First-principles data

## Al4 Pd4 Sr1 Zr1 (P4mm), in the SrZrPd4Ga4 lattice
rev-vdW-DF2 results
density of states within about 0.2 eV of the Fermi level: 0.649 states/eV per atom

## ZrNbMo2N4 (P2/m), -0.75% biaxial strain in the (001) plane
GGA-PBE results
density of states within about 0.2 eV of the Fermi level: 0.315 states/eV per atom